Calculated properties

We ran DFT-HSE06 on substitutional sulfur in C (Fd-3m) (charge-neutral) (remark: from a small supercell, whose images affect the defect strongly; the force constants are rough) and found that its radial force constant kr between S and each of its 3 nearest C neighbours is 22.3 eV/Å² and its spring constant along the line from sulfur to the 4th closest carbon atom is 7.1 eV/Å².